compound; case; functional; remark; E_seg at the most stable segregation site, relative to an interstitial site in bulk Mo (negative if bound) [eV]
C at the Mo(110)/β-Si3N4(0001) coincidence interface; 1 solute per 1.05 nm², 15:2 surface unit cell match, twist angle 19.5°, Si3N4 strain 3.6% and 1.5%; DFT-PBEsol; "not checked against measurements; an idealized interface, with no sites tried inside the Si3N4; a lower structure may exist"; -1.81